Calculated properties

## MnFe4 [Fmmm]
r2SCAN+DMFT at 600 K with a fixed double counting, paramagnetic, with an assumed rate for phonons results
electrical resistivity at 600 K from dynamical mean-field theory: 73 μΩ-cm
paramagnetic DMFT Seebeck coefficient at 600 K: 0.0 uV/K

## Fe4Co3 [R-3m]
r2SCAN+DMFT at 600 K with a fixed double counting, paramagnetic, with an assumed rate for phonons results
electrical resistivity at 600 K from dynamical mean-field theory: 58.6 μΩ-cm
paramagnetic DMFT Seebeck coefficient at 600 K: 0.0 uV/K

## Sm2Fe5Co12C [C2/m]
r2SCAN+DMFT at 600 K with a fixed double counting, paramagnetic, with an assumed rate for phonons results
electrical resistivity at 600 K from dynamical mean-field theory: 92 μΩ-cm
S (DMFT, 600 K): 0.3 uV/K

## LaCoSb2 [P4/nmm]
r2SCAN+DMFT at 600 K with a fixed double counting, paramagnetic, with an assumed rate for phonons results
remark: with mostly assumed scattering
electrical resistivity at 600 K from dynamical mean-field theory: 63 μΩ-cm

## Mn2Ga3 [P-3m1], double counting: fixed, bands: r2scan, kelvin: 600
r2SCAN+DMFT at 600 K with a fixed double counting, paramagnetic, with an assumed rate for phonons results
electrical resistivity at 600 K from dynamical mean-field theory: 189 μΩ-cm
S (DMFT, 600 K): -1.3 uV/K

## face-centered cubic Os
r2SCAN+DMFT at 600 K with a fixed double counting, paramagnetic, with an assumed rate for phonons results
remark: with mostly assumed scattering
electrical resistivity at 600 K from dynamical mean-field theory: 7.00 μΩ-cm
S (DMFT, 600 K): 2.2 uV/K

## YFe5B2 [P4/mmm], double counting: fixed, bands: r2scan, kelvin: 600
r2SCAN+DMFT at 600 K with a fixed double counting, paramagnetic, with an assumed rate for phonons results
electrical resistivity at 600 K from dynamical mean-field theory: 97 μΩ-cm
paramagnetic DMFT Seebeck coefficient at 600 K: -4 uV/K

## Fe7Ni5 [P4/mmm], double counting: fixed, bands: r2scan, kelvin: 600
r2SCAN+DMFT at 600 K with a fixed double counting, paramagnetic, with an assumed rate for phonons results
electrical resistivity at 600 K from dynamical mean-field theory: 75 μΩ-cm
paramagnetic DMFT Seebeck coefficient at 600 K: -3 uV/K

## MnPtAl [P-62m]
r2SCAN+DMFT at 600 K with a fixed double counting, paramagnetic, with an assumed rate for phonons results
electrical resistivity at 600 K from dynamical mean-field theory: 156 μΩ-cm
paramagnetic DMFT Seebeck coefficient at 600 K: 5 uV/K

## MnCo3Ge2 [P-3m1]
r2SCAN+DMFT at 600 K with a fixed double counting, paramagnetic, with an assumed rate for phonons results
electrical resistivity at 600 K from dynamical mean-field theory: 127 μΩ-cm
S (DMFT, 600 K): -36.7 uV/K

## MnAl3 [P63/mmc], double counting: fixed, bands: r2scan, kelvin: 600
r2SCAN+DMFT at 600 K with a fixed double counting, paramagnetic, with an assumed rate for phonons results
electrical resistivity at 600 K from dynamical mean-field theory: 135 μΩ-cm

## cubic SrNiO3
r2SCAN+DMFT at 600 K, paramagnetic, with an assumed rate for phonons results
remark: with mostly assumed scattering
electrical resistivity at 600 K from dynamical mean-field theory: 172 μΩ-cm
S (DMFT, 600 K): -31.2 uV/K

## Cr3Te4 [C2/m]
r2SCAN+DMFT at 600 K with a fixed double counting, paramagnetic, with an assumed rate for phonons results
electrical resistivity at 600 K from dynamical mean-field theory: 373 μΩ-cm
S (DMFT, 600 K): -7.4 uV/K

## Mo6Fe11C5 [C2/m]
r2SCAN+DMFT at 600 K with a fixed double counting, paramagnetic, with an assumed rate for phonons results
electrical resistivity at 600 K from dynamical mean-field theory: 92 μΩ-cm
S (DMFT, 600 K): 1 uV/K

## Co2VAl [Fm-3m]
r2SCAN+DMFT at 600 K with a fixed double counting, paramagnetic, with an assumed rate for phonons results
electrical resistivity at 600 K from dynamical mean-field theory: 122 μΩ-cm

## MgCoZn [Imma]
r2SCAN+DMFT at 600 K with a fixed double counting, paramagnetic, with an assumed rate for phonons results
remark: with mostly assumed scattering
electrical resistivity at 600 K from dynamical mean-field theory: 54.9 μΩ-cm

## RbMn2Se4 [P2/m]
r2SCAN+DMFT at 600 K with a fixed double counting, paramagnetic, with an assumed rate for phonons results
electrical resistivity at 600 K from dynamical mean-field theory: 505 μΩ-cm
S (DMFT, 600 K): -43.8 uV/K

## Mn5Ga2Si [I4/mmm]
r2SCAN+DMFT at 600 K with a fixed double counting, paramagnetic, with an assumed rate for phonons results
electrical resistivity at 600 K from dynamical mean-field theory: 152 μΩ-cm
S (DMFT, 600 K): 0.5 uV/K

## L21 Ni2MnGa
r2SCAN+DMFT at 600 K with a fixed double counting, paramagnetic, with an assumed rate for phonons results
electrical resistivity at 600 K from dynamical mean-field theory: 74 μΩ-cm
paramagnetic DMFT Seebeck coefficient at 600 K: 6 uV/K

## TbV4Fe8 [I4/mmm]
r2SCAN+DMFT at 600 K with a fixed double counting, paramagnetic, with an assumed rate for phonons results
electrical resistivity at 600 K from dynamical mean-field theory: 94 μΩ-cm
paramagnetic DMFT Seebeck coefficient at 600 K: -1 uV/K

## ScNi [Pm-3m]
r2SCAN+DMFT at 600 K with a fixed double counting, paramagnetic, with an assumed rate for phonons results
remark: with mostly assumed scattering
electrical resistivity at 600 K from dynamical mean-field theory: 17 μΩ-cm
S (DMFT, 600 K): 0.0 uV/K

## monoclinic Cr3Se4
r2SCAN+DMFT at 600 K with a fixed double counting, paramagnetic, with an assumed rate for phonons results
electrical resistivity at 600 K from dynamical mean-field theory: 468 μΩ-cm
S (DMFT, 600 K): -6.2 uV/K

## Nb6Fe7 mu phase
r2SCAN+DMFT at 600 K with a fixed double counting, paramagnetic, with an assumed rate for phonons results
electrical resistivity at 600 K from dynamical mean-field theory: 72 μΩ-cm

## FeCo4Ni8 [I4/m], double counting: fixed, bands: r2scan, kelvin: 600
r2SCAN+DMFT at 600 K with a fixed double counting, paramagnetic, with an assumed rate for phonons results
electrical resistivity at 600 K from dynamical mean-field theory: 51.4 μΩ-cm
paramagnetic DMFT Seebeck coefficient at 600 K: 12 uV/K